First-principles data

[HSE06 ΔSCF on r2SCAN+rVV10 geometries] bare bixbyite In2O3(111), surface In atom (bonded to 5 O, and to F of the adsorbate; 1.2 Å below the adsorbate-free surface's top heavy atom; one of 2 alike) beside reacted WF6 (split into F5W (on In and O) and F (on In)), coverage 0.56 per nm² (remark: its lab check passed, but had no case like this; other products may be lower): In 3d5/2 binding energy shift relative to the substrate peak = 0.23 eV
[HSE06 ΔSCF on r2SCAN+rVV10 geometries] bare InP(110) surface, In atom (in C2H6In; bonded to 2 C, and to P and In of the surface) of reacted InMe3 (split into C2H6In (on In and P) and CH3 (on P)), coverage 0.68 per nm² (remark: not checked against measurements; other products may be lower): BE(In 3d5/2) − BE(In 3d5/2, In bonded to 3 C in gaseous InMe3) = -2.07 eV
[PBEsol ΔSCF on r2SCAN+rVV10 geometries] bare TiN(100), In atom (in C2H6In; bonded to 2 C, and to N and Ti of the surface) of the adsorbed product of the step InMe3 → InMe2* + Me*, coverage 0.86 per nm² (remark: not checked against measurements; the product may have lower forms): work-function-corrected In 3d5/2 core-level shift relative to In bonded to 3 C in gaseous InMe3 (adsorbate-free surface Φ added) = -3.93 eV